Computed values

TiSe2 (P63mc) was studied in r²SCAN+D3(BJ), where its lattice parameter a equals 3.532 Å, its length of lattice vector c equals 12.33 Å, its crystallographic density D$_x$ equals 5.131 g/cc, its mean nearest-neighbor separation equals 2.545 Å, its d$_{min}$(Se–first shell) equals 2.543 Å and its d$_{max}$ from Se to its first coordination shell equals 2.548 Å. In the lab, TiSe2 (hexagonal, P-3m1) shows a density of 5.26 g/cm³. Within PBEsol, CaZnP (C2/m) (remark: doubtful) is found to have an electron band mass of 0.44 m_e. Ca$_3$SSe$_2$ (Immm, no. 71) was studied in PBEsol+D3, where its atomic volume equals 24 Å^3/atom. Within SevenNet-l3i5 (machine-learned potential), Mg$_2$LaZn$_2$ (I4/mmm, no. 139) is found to have a c$_{44}$ of 18.61 GPa, a Poisson's ratio (Voigt–Reuss–Hill average) of 0.360, a polycrystalline longitudinal sound velocity of 3.784 km/s, a polycrystalline shear wave velocity of 1.768 km/s and a θ$_D$ from elastic constants of 208.6 K. Within PBEsol+D3, carbonyl sulphide (R3m, no. 160) is found to have a frequency of the lowest Γ-point optical mode (negative values denote imaginary frequencies) of 136.1 cm^-1. LaLuScCu₃ (I4/mmm, No. 139) was studied in HISS, where its calculated VBM–CBM gap equals 0.0 eV. Within optB88-vdW, SrYAg2 (P4/mmm) is found to have an atomic volume of 26 Å^3/atom. Within r²SCAN, Rh$_3$PtAl$_4$ (Pmmm, no. 47) (P = 3 GPa) is found to have an atomic volume of 13 Å^3/atom. Within HSE06, InBiO4 (P2/c) (-1.5% biaxial strain in the (001) plane) is found to have a calculated VBM–CBM gap of 1.3 eV. VPt (P4/mmm) (-2% biaxial strain in the (001) plane) was studied in LAK, where its calculated VBM–CBM gap equals 0.0 eV. InAl$_2$GaAsSb$_3$ (Pm, no. 6) was studied in PBEsol, where its incompressibility equals 54 GPa. LaIrSb2 (P4/nmm) was studied in HSE06, where its frequency of the lowest Γ-point optical mode (negative values denote imaginary frequencies) equals 59.66 cm^-1. CaMg$_2$H$_6$ (P4/mmm, no. 123) ((110) plane strained biaxially by +2.4%) was studied in PET-MAD-S 1.6 (machine-learned potential), where its E$_{strain}$ equals 4.336 meV/atom and its mean biaxial stress (tension positive) equals 2.380 GPa. GePTe$_3$ (R$\bar{3}$, no. 148) was studied in rVV10, where its crystallographic density D$_x$ equals 5.228 g/cc, its mean nearest-neighbor separation equals 2.621 Å, its lattice parameter a equals 7.087 Å, its length of lattice vector c equals 21.31 Å and its average P-site bond length (6 nearest neighbors) equals 3.006 Å. W$_3$Ru (Immm, no. 71) was studied in PBEsol, where its atomic volume equals 15 Å^3/atom. ScPt$_8$ (I4/mmm, no. 139) was studied in WC, where its average DOS within approximately ±0.2 eV of the Fermi level equals 0.957 states/eV per atom.